Formula & Case & Method & Remark & Oxygen-17 quadrupolar coupling C_Q [MHz] \\
\hline
a-InGaZnO$_{4}$ cooled at a rate of 270 × 10¹² K/s & O atom (bonded to 2 In and 2 Ga at 1.89 to 2.23 Å), defect-free, quenched sample 3 & HSE06 on r²SCAN geometries & such values missed their lab check; a learned potential made the glass & -2.06 \\